Computed values

Si(001)-(2×1) surface covered with adsorbed chlorine, band of the antisymmetric Si-Cl stretch of Cl bonded to Si (2 modes per cell) at the reacting site after the step SiCl2(g) + Cl* → SiCl3* (at a surface Ge atom next to Ge), 2.4 nm² surface cell; r²SCAN+rVV10 (remark: not checked against measurements; this method's intensities are noisy on Si and Ge, and weak ones by twofold or more; the product may have lower forms); infrared band strength per cell for out-of-plane polarisation 24 km/mol